{"formula": "TiV₂Sn", "sg": "No. 40", "xc": "r²SCAN", "electrons per atom (filled shells, Sn 5p)": 3.3, "band centre from the Fermi level (filled shells, Sn 5p) [eV]": -3.38}
{"formula": "Rh2ZnGa", "sg": "P4/mmm", "xc": "r²SCAN", "electrons per atom (filled shells, Ga 4p)": 2.2, "band centre from the Fermi level (filled shells, Ga 4p) [eV]": -4.14}
{"formula": "Tl₂Ga₂Te₃", "sg": "No. 12", "xc": "r2SCAN+rVV10", "electrons per atom (filled shells, Te 5s)": 1.7, "band centre from the Fermi level (filled shells, Te 5s) [eV]": -11.88, "electrons per atom (filled shells, Te 5p)": 4.3, "band centre from the Fermi level (filled shells, Te 5p) [eV]": -3.28}
{"formula": "yavapaiite-type BaGe(PO₄)₂", "xc": "r²SCAN", "electrons per atom (filled shells, P 3p)": 1.1, "band centre from the valence band top (filled shells, P 3p) [eV]": -5.11, "electrons per atom (filled shells, O 2p)": 5.1, "band centre from the valence band top (filled shells, O 2p) [eV]": -2.77}
{"formula": "Rh6In2N", "sg": "Fm-3m", "xc": "r²SCAN", "electrons per atom (filled shells, N 2p)": 3.9, "band centre from the Fermi level (filled shells, N 2p) [eV]": -7.23}
{"formula": "Zr₂IrSi₂", "sg": "No. 127", "xc": "r²SCAN", "electrons per atom (filled shells, Zr 4d)": 3.1, "band centre from the Fermi level (filled shells, Zr 4d) [eV]": -2.67, "electrons per atom (filled shells, Ir 5d)": 8.0, "band centre from the Fermi level (filled shells, Ir 5d) [eV]": -3.54, "electrons per atom (filled shells, Si 3p)": 2.9, "band centre from the Fermi level (filled shells, Si 3p) [eV]": -4.13}
{"formula": "KSrCoBr₅", "sg": "No. 15", "xc": "r2SCAN+U+rVV10", "electrons per atom (filled shells, K 3p)": 6.0, "band centre from the valence band top (filled shells, K 3p) [eV]": -11.94, "electrons per atom (filled shells, Co 3d)": 7.3, "band centre from the valence band top (filled shells, Co 3d) [eV]": -3.05, "electrons per atom (filled shells, Br 4p)": 5.7, "band centre from the valence band top (filled shells, Br 4p) [eV]": -1.17}
{"formula": "CdFeTi(PO₄)₃", "sg": "No. 161", "xc": "r2SCAN+U", "electrons per atom (filled shells, Cd 4d)": 9.9, "band centre from the valence band top (filled shells, Cd 4d) [eV]": -6.39, "electrons per atom (filled shells, Fe 3d)": 5.6, "band centre from the valence band top (filled shells, Fe 3d) [eV]": -5.59, "electrons per atom (filled shells, Ti 3d)": 1.9, "band centre from the valence band top (filled shells, Ti 3d) [eV]": -4.13}
{"formula": "Cs₃Li₂UBr₉", "sg": "No. 164", "xc": "r2SCAN+U", "electrons per atom (filled shells, Cs 5p)": 6.0, "band centre from the valence band top (filled shells, Cs 5p) [eV]": -7.06, "electrons per atom (filled shells, U 6d)": 2.3, "electrons per atom (filled shells, U 5f)": 2.8, "band centre from the valence band top (filled shells, U 5f) [eV]": -0.77, "electrons per atom (filled shells, Br 4p)": 5.5}
{"formula": "P-Cu₂WS₄", "xc": "r2SCAN+rVV10", "electrons per atom (filled shells, Cu 3d)": 9.6, "band centre from the valence band top (filled shells, Cu 3d) [eV]": -2.48, "electrons per atom (filled shells, W 5d)": 4.8, "electrons per atom (filled shells, S 3p)": 4.5, "band centre from the valence band top (filled shells, S 3p) [eV]": -3.35}
{"formula": "NaTa₃O₈", "sg": "No. 72", "xc": "r²SCAN", "electrons per atom (filled shells, Ta 5d)": 2.3, "band centre from the valence band top (filled shells, Ta 5d) [eV]": -3.87, "electrons per atom (filled shells, O 2p)": 4.9, "band centre from the valence band top (filled shells, O 2p) [eV]": -2.53}
{"formula": "YRhZn₃", "sg": "No. 11", "xc": "r²SCAN", "electrons per atom (filled shells, Y 4d)": 2.5, "band centre from the Fermi level (filled shells, Y 4d) [eV]": -2.41, "electrons per atom (filled shells, Rh 4d)": 8.7, "band centre from the Fermi level (filled shells, Rh 4d) [eV]": -2.21, "electrons per atom (filled shells, Zn 3d)": 10, "band centre from the Fermi level (filled shells, Zn 3d) [eV]": -7.41}
{"formula": "NbV₃C₂", "sg": "No. 74", "xc": "r²SCAN", "electrons per atom (filled shells, Nb 4d)": 4.2, "band centre from the Fermi level (filled shells, Nb 4d) [eV]": -3.05, "electrons per atom (filled shells, V 3d)": 3.8, "band centre from the Fermi level (filled shells, V 3d) [eV]": -2.33, "electrons per atom (filled shells, C 2p)": 3.3, "band centre from the Fermi level (filled shells, C 2p) [eV]": -4.52}
{"formula": "NaZn5", "sg": "P6/mmm", "xc": "r²SCAN", "electrons per atom (filled shells, Zn 3d)": 10, "band centre from the Fermi level (filled shells, Zn 3d) [eV]": -7.80}
{"formula": "Zr₃IrPt₂Al₃", "sg": "No. 189", "xc": "r²SCAN", "electrons per atom (filled shells, Al 3p)": 2.3, "band centre from the Fermi level (filled shells, Al 3p) [eV]": -3.43}
{"formula": "Sr₂PdAlO₆", "sg": "No. 87", "xc": "r²SCAN", "electrons per atom (filled shells, Pd 4d)": 7.7, "band centre from the Fermi level (filled shells, Pd 4d) [eV]": -4.57, "electrons per atom (filled shells, Al 3p)": 0.6, "band centre from the Fermi level (filled shells, Al 3p) [eV]": -4.31, "electrons per atom (filled shells, O 2p)": 5.1, "band centre from the Fermi level (filled shells, O 2p) [eV]": -2.33}